Calculated properties

## NiMo2O7 (P21212), element: Li
r2SCAN+U results
mean binding energy of lithium atoms in the host's interstices: 3.11 eV
mean lithium intercalation potential: 3.11 V
volume expansion upon Li insertion: -10.3 %
moles of Li atoms taken up per mole of host formula units: 1
energy above competing phases after full Li insertion: 108 meV per atom